DFT results

According to DFT (PBEsol), complex of one Al atom on an Zr site and one Zr vacancy in ZrAl (Cmcm) (remark: the same calculation in r2SCAN missed its lab check on diffusion in compounds; its lowest form is Al vacancy plus 2 × Al on Zr's site) has an Em (∥ a) of 1.76 eV, a sum of defect formation energy and migration barrier along a, stoichiometric crystal at 300 °C of 5.41 eV, an activation energy for a-axis migration, measured from the lowest-lying metastable configuration on the path of 1.44 eV, an energy of the saddle point for a-axis diffusion above the unreconstructed defect configuration of 1.58 eV, a migration energy along the c axis of 1.64 eV and an activation energy for diffusion along c (formation + migration), stoichiometric crystal at 300 °C of 5.30 eV.
According to scalar-relativistic r2SCAN, the Na + Te system (two neutral atoms in free space) (lowest state found, V(r)/(Z_1Z_2e²/4πε_0r)) (remark: not checked against measurements) has a screening function χ at an internuclear separation of 2.2 Å of -0.000190 and a screening function χ at an internuclear separation of 2.4 Å of -0.000489.
At the r2SCAN meta-GGA level, H interstitial in an amorphous In-Zn mixed oxide (In:Zn = 5:1 by moles of metal) (q = +1, hydroxyl site: O coordinated by Zn (1.98 Å), Zn (2.12 Å), In (2.21 Å), next O 1.53 Å away from H) (remark: a learned potential made the glass; this method's wavenumbers just missed their lab check) shows a harmonic O-H stretching frequency of 2529 1/cm, an O-H bond length of 1.026 angstrom and a Bader atomic charge of H of 0.62 e.
According to DFT (PBEsol), Ni incorporated on the B sublattice in c-boron monoarsenide (defect charge -1, spin magnetic moment 2 μB) (remark: from a small supercell, whose images affect the defect strongly; sensitive to a small gap between the defect's levels) has a Ni–As stretching force constant for the 4 nearest As neighbors of 11.2 eV/Å².
At the r2SCAN with HSE06 band edges level, Mo in an interstitial position in rhombohedral yttrium oxide fluoride (remark: a lower state may be missing) shows a ZPL (h⁺ capture at q = +1) of 4.01 eV, a relaxation energy for hole capture in charge state +1 of 1.23 eV, an avg. phonon energy (h⁺ capture at q = +1) of 48 meV, a lower bound on the Huang–Rhys factor S for hole capture in charge state +1 of 25.5, a ΔEb (classical, nonradiative hole capture, q = +1) of 1.56 eV and a FWHM at 300 K of the luminescence from hole capture by a centre of charge +1 of 0.67 eV.
At the DFT (PBEsol) level, the twin boundary on (10-12) in WC-type MoP (remark: not checked against measurements) shows an interfacial work of separation of 4.18 J/m2.
According to r2SCAN+SOC, PtPb (P63/mmc) (remark: not checked against measurements) has a λep of 0.805, an a-axis transport EPC constant of 0.726, a λtr along the c axis of 0.777 and an Allen-Dynes logarithmic average phonon frequency of 7.06 meV.
According to ωB97M-V//ωB97X-D3(BJ), gaseous PFBr2 (name: dibromofluorophosphine) has a Br 4p contribution to the orbital from which the electron is removed in vertical ionisation of 54 %, a P 3p contribution to the orbital from which the electron is removed in vertical ionisation of 24 %, a P 3s contribution to the orbital from which the electron is removed in vertical ionisation of 15 %, a F 2p contribution to the orbital from which the electron is removed in vertical ionisation of 5 % and a r_rms of the orbital vacated on vertical ionisation of 2.0 angstrom.
At the ωB97M-V//r2SCAN+rVV10 level, AlCl3 adsorbate on a hydroxylated monoclinic ZrO2(-111) surface with a bridging OH coverage of 4.5 per nm² (not dissociated, surface concentration 0.75E14 cm-2) (remark: not checked against measurements; counts from the monomer, though the vapour can be largely dimers; a bond of the surface opens) shows an electronic adsorption energy ΔE_ads, exothermic negative of -3.81 eV.
At the ωB97M(2)//PBE0-D3(BJ) level, the gas-phase reaction SiH4 + HF → SiH3F + H2 shows a reaction enthalpy change, ΔH_rxn (298 K) of -109.4 kJ/mol.
At the r2SCAN meta-GGA level, an In atom (bonded to 5 O; 2.89 Å from the defect) at interstitial H (charge +1; as a hydroxyl; nearest metals Zn at 2.3 Å, Zn at 2.4 Å, Ga at 2.5 Å, In at 2.9 Å and In at 2.9 Å) in amorphous In-Ga-Zn-O (In:Ga:Zn = 2:1:3) (remark: such values missed their lab check, which had only other elements; a learned potential made the glass) shows a ¹¹⁵In C_Q of 174 MHz and an EFG asymmetry parameter η of 0.84.
According to r2SCAN+rVV10, Al0.67Sc0.33N (wurtzite), Hf content 18.8% of cation sites, compensating cation vacancies 6.25% of cation sites (zero stress, one Al20Sc16Hf9N48 special quasirandom structure (SQS)) has an effective coordination number of nitrogen of 3.8 and a mean interatomic distance from N to its bonded neighbors of 2.017 angstrom.